Calculated properties

| Compound | Space group | Functional | Remark | Top optical phonon [cm⁻¹] |
|---|---|---|---|---|
| BaTiTa2O8 | C2/m | DFT (PBEsol) | without LO-TO splitting | 928 |